Calculated properties

| Crystal | Space group | Case | Method | Remark | Result |
|---|---|---|---|---|---|
| PbSi2C3 | Imm2 | +2.4% uniaxial strain parallel to [010] | WC | doubtful | harmonic mean of the directional hole effective masses 0.889 m₀ |
| Y3GeN3O2 | Fmm2 | - | PBEsol | - | harmonic mean of the directional hole effective masses 0.940 m₀ |
| Cs2CaZnBr6 | Fm-3m | - | PBE+D3 | doubtful | harmonic mean of the directional hole effective masses 1.235 m₀ |
| LiAgCSe3 | Cc | - | revPBE | doubtful | harmonic mean of the directional hole effective masses 1.028 m₀ |
| β-Hg2MoO4 | - | +1.6% uniaxial strain parallel to [001] | r²SCAN+D3(BJ) | - | harmonic mean of the directional hole effective masses 0.840 m₀; strain energy Es 0.271 meV atom⁻¹; axial stress under uniaxial loading (tensile positive) 0.337 GPa |
| PbSb2O6 | R-3m | pressure: 1.5 GPa | r2SCAN | - | harmonic mean of the directional hole effective masses 4.442 m₀ |
| WCrO6 | Pm | - | PBE | doubtful | harmonic mean of the directional hole effective masses 3.366 m₀ |
| InScAlN3 | P3m1 | - | PBEsol | - | harmonic mean of the directional hole effective masses 0.590 m₀ |